Within HISS, F on O's site in amorphous InGaZnO4 (cooled at 270 K/ps) (at an O site originally bonded to Ga at 1.88 Å, In at 2.08 Å, Zn at 2.28 Å, In at 2.36 Å) (remark: a learned potential made the glass; not checked against measurements; one site in one model; includes a lasting rearrangement of the glass) is found to have a Fermi level, counted upwards from the conduction band minimum, at which the ion takes two electrons and parts into a neutral O vacancy and a distant ion (charge +1) of 0.04 eV.